{"formula": "Pt₈CsSi₈", "sg": "P1̄", "xc": "r2SCAN", "magnetic moment [μB/atom]": 0.0}
{"formula": "WReCo2B2", "sg": "Pmn21", "xc": "r2SCAN", "volume [Å³/atom]": 10}
{"formula": "shandite SnInCo₃S₂", "xc": "r2SCAN", "computed band gap [eV]": 0.2}
{"formula": "WTeO₆(011̄2) surface", "sg": "R3̄", "xc": "r2SCAN", "remark": "may be polar", "surface energy [J/m2]": 1.7}